First-principles data

NbCu₂Al [P4/mmm] / HSE06 (remark: without LO-TO splitting) / highest-frequency Γ mode without LO–TO splitting: 282 cm⁻¹
GeSi5 [P3m1] / GFN1-xTB (tight binding) / cell volume per atom: 22.4 Å³ per atom
CuTlO2 [P-4m2] / PBEsol / cell volume per atom: 14.2 Å³ per atom
AsSbSTe₂ [Imm2] / OFR2 / theoretical VBM–CBM gap: 0.00 eV